First-principles data

benzotriazole adsorbed on hydroxylated monoclinic ZrO2(-111), with 4.5 bridging OH per nm², coverage 0.75 per nm², intact by r2SCAN+rVV10 (remark: at best metastable, as a reacted form is lower in r2SCAN+rVV10; a bond of the surface opens) -> shortest bond from adsorbate N to surface Zr 2.40 Å, shortest hydrogen bond (N-H···O, from the adsorbate's H to the acceptor) 1.48 Å, largest change in N-H bond length on adsorption 0.088 Å, largest change in N-N bond length on adsorption -0.024 Å, largest change in C-N bond length on adsorption -0.011 Å